Computed values

## Yb in contact with Ge(110)
r2SCAN with HSE06 band edges results
electron barrier: 0.506 eV
hole barrier: 0.147 eV

## NiO(100) [Fm-3m] contacted by NbN(10-12) [P-6m2]
r2SCAN+rVV10 with HSE06 band edges results
remark: this method failed a lab check: a barrier's change between two metals on one substrate
electron barrier: 2.58 eV
hole barrier: 2.05 eV

## Im-3m Fe(100) on Fm-3m Ba2MgWO6(100)
r2SCAN+rVV10 with HSE06 band edges results
remark: this method failed a lab check: a barrier's change between two metals on one substrate
electron barrier: 1.25 eV
hole barrier: 3.04 eV

## Li3N(11-20) [P6/mmm] contacted by Zr2InN(0001) [P6_3/mmc]
r2SCAN+rVV10 with HSE06 band edges results
remark: this method failed a lab check: a barrier's change between two metals on one substrate
electron barrier: 0.462 eV
hole barrier: 1.55 eV

## P4/nmm InBi(001) on Fm-3m BaSe(100)
r2SCAN+rVV10 with HSE06 band edges results
remark: this method failed a lab check: a barrier's change between two metals on one substrate
electron barrier: 1.52 eV
hole barrier: 1.14 eV

## Be in contact with AlSb(001)
r2SCAN with HSE06 band edges results
remark: this method failed a lab check: a barrier's change between two contacts on one III–V crystal; this method failed a lab check: a barrier's change between two nitrides or other such compounds on Si or Ge
electron barrier: 0.990 eV
hole barrier: 0.581 eV

## P-3m1 Ta2C(0001) on I4/mmm BaO2(001)
r2SCAN+rVV10 with HSE06 band edges results
remark: this method failed a lab check: a barrier's change between two metals on one substrate
electron barrier: 3.01 eV
hole barrier: 0.843 eV

## LaInO3(001) [Pnma] contacted by PtCoO2(01-12) [R-3m]
r2SCAN+rVV10 with HSE06 band edges results
remark: this method failed a lab check: a barrier's change between two metals on one substrate
electron barrier: 2.10 eV
hole barrier: 2.25 eV

## Ni(111)/Ga2O3(0001) (corundum type) stack
r2SCAN+rVV10 with HSE06 band edges results
electron barrier: 2.01 eV
experiment: Ni on Ga2O3 (β): Schottky barrier for electrons = 1.07 eV (film, (-201) face, 298 K, Ni/Au contact on epitaxial layer, ideality factor 1.3, current-voltage)

## AgInSe2(110) [I-42d] contacted by Cu(110) [Fm-3m]
r2SCAN+rVV10 with HSE06 band edges results
remark: this method failed a lab check: a barrier's change between two metals on one substrate
electron barrier: -0.225 eV
hole barrier: 1.11 eV

## P63/mmc La(0001) on Cmcm InBr(010)
r2SCAN+rVV10 with HSE06 band edges results
remark: this method failed a lab check: a barrier's change between two metals on one substrate
electron barrier: 0.658 eV
hole barrier: 0.648 eV

## SiC2N4(110) [Pn-3m] contacted by NiSb(10-11) [P6_3/mmc]
r2SCAN+rVV10 with HSE06 band edges results
remark: this method failed a lab check: a barrier's change between two metals on one substrate
electron barrier: 3.36 eV
hole barrier: 2.20 eV

## SrNb2O6(101) [P2_1/c] contacted by Pt(100) [Fm-3m]
r2SCAN+rVV10 with HSE06 band edges results
remark: this method failed a lab check: a barrier's change between two metals on one substrate
electron barrier: 1.21 eV
hole barrier: 3.30 eV

## RuSb2(010) [Pnnm] contacted by Pt(100) [Fm-3m]
r2SCAN+rVV10 with HSE06 band edges results
remark: this method failed a lab check: a barrier's change between two metals on one substrate
electron barrier: -0.0753 eV
hole barrier: 0.597 eV

## PbI2(0001) [P6_3mc] [4H polytype] contacted by V5Si3(110) [I4/mcm]
r2SCAN+rVV10 with HSE06 band edges results
remark: this method failed a lab check: a barrier's change between two metals on one substrate
electron barrier: 0.0428 eV
hole barrier: 2.16 eV

## PtSi in contact with InGaP2(110)
r2SCAN with HSE06 band edges results
remark: this method failed a lab check: a barrier's change between two contacts on one III–V crystal; this method failed a lab check: a barrier's change between two nitrides or other such compounds on Si or Ge
electron barrier: 0.878 eV
hole barrier: 0.856 eV

## single-layer ZrS2 supported on Ag(111)
r2SCAN+rVV10 with HSE06 band edges results
remark: this method failed a lab check: a barrier's change between two contacts, against spectra
electron barrier: 0.291 eV
hole barrier: 1.70 eV

## Bi4Ge3O12(110) [I-43d] contacted by Pt2Si(101) [I4/mmm]
r2SCAN+rVV10 with HSE06 band edges results
remark: this method failed a lab check: a barrier's change between two metals on one substrate
electron barrier: 2.60 eV
hole barrier: 1.98 eV

## Sr2B2O5(001) [P2_1/c] contacted by Ag(111) [Fm-3m]
r2SCAN+rVV10 with HSE06 band edges results
remark: this method failed a lab check: a barrier's change between two metals on one substrate
electron barrier: 2.75 eV
hole barrier: 3.42 eV

## BaS(100) [Fm-3m] contacted by SrMg(110) [Pm-3m]
r2SCAN+rVV10 with HSE06 band edges results
remark: this method failed a lab check: a barrier's change between two metals on one substrate
electron barrier: 0.171 eV
hole barrier: 2.89 eV

## Ni2Ge in contact with GaAs(100)
r2SCAN with HSE06 band edges results
remark: this method failed a lab check: a barrier's change between two contacts on one III–V crystal; this method failed a lab check: a barrier's change between two nitrides or other such compounds on Si or Ge
electron barrier: 0.612 eV
hole barrier: 0.614 eV

## Sb2S3(100) [Pnma] contacted by NbIr3(110) [Pm-3m]
r2SCAN+rVV10 with HSE06 band edges results
remark: this method failed a lab check: a barrier's change between two metals on one substrate
electron barrier: 0.953 eV
hole barrier: 0.832 eV

## Sb2S3(100) [Pnma] contacted by ScPd3(110) [Pm-3m]
r2SCAN+rVV10 with HSE06 band edges results
remark: this method failed a lab check: a barrier's change between two metals on one substrate
electron barrier: 0.639 eV
hole barrier: 1.15 eV

## Cd(0001)/rock salt-type MgO(110) stack
r2SCAN+rVV10 with HSE06 band edges results
electron barrier: 2.95 eV